Computed values

Calculations on R-3m B(10-11) on P-3m1 CaMg2As2(0001) with r2SCAN+rVV10 yield a work of separation of 1.83 J/m^2, a shortest distance across the interface of 2.17 angstrom and a dipole potential step across the interface of 1.75 eV. Calculations on Pm-3m NiAl(110) on I4/mmm Sr4As2O(101), fit 3 with r2SCAN+rVV10 (remark: this method failed a lab check: work of separation) yield a work of separation of 1.21 J/m^2. Calculations on NbB(010) on Ru(0001) with r2SCAN+rVV10 yield a work of separation of 5.03 J/m^2, a shortest distance across the interface of 2.45 angstrom and a V_CPD of -1.09 eV. With r2SCAN+rVV10, we obtain for I4/mmm TaNi2(001) on Fm-3m TaC(100) a work of separation of 4.25 J/m^2, a shortest distance across the interface of 1.88 angstrom and a V_CPD of 1.60 eV. Calculations on Cu3Al(100) on Ni3P(101) with r2SCAN+rVV10 yield a work of separation of 3.24 J/m^2, a shortest distance across the interface of 2.28 angstrom and a V_CPD of -0.0697 eV. Calculations on TaC(100) on Mo(100) with r2SCAN+rVV10 yield a work of separation of 5.76 J/m^2, a shortest distance across the interface of 2.08 angstrom and a V_CPD of -0.250 eV. Calculations on Hf3Ge(100) on TbMg(100) with r2SCAN+rVV10 yield a work of separation of 2.86 J/m^2, a shortest distance across the interface of 2.98 angstrom and a V_CPD of 0.709 eV. With r2SCAN+rVV10, we obtain for Nb3Te(111) on MgPSe3(0001) (remark: this method failed a lab check: work of separation) a work of separation of 2.39 J/m^2. Calculations on MgAg(100) on YSb(100) with r2SCAN+rVV10 yield a work of separation of 1.28 J/m^2, a shortest distance across the interface of 2.76 angstrom and a V_CPD of 0.135 eV. Calculations on Au(111) on Zr3GeO8(001), lattice match 2 with r2SCAN+rVV10 (remark: this method failed a lab check: work of separation) yield a work of separation of 0.643 J/m^2. With r2SCAN+rVV10, we obtain for Fm-3m BaO(100) on P4/nmm BaZrN2(001) a work of separation of 0.501 J/m^2, a shortest distance across the interface of 2.83 angstrom and a dipole potential step across the interface of -0.130 eV. Calculations on RbPrSe2(10-11) on Ag2BaS2(10-11), lattice match 2 with r2SCAN+rVV10 yield a work of separation of 0.602 J/m^2, a shortest distance across the interface of 3.10 angstrom and a dipole potential step across the interface of -0.115 eV.